Ag2CdGeO4(0 0 1) surface (I-4)
functional: r²SCAN
γ_surf: 0.6 J m-2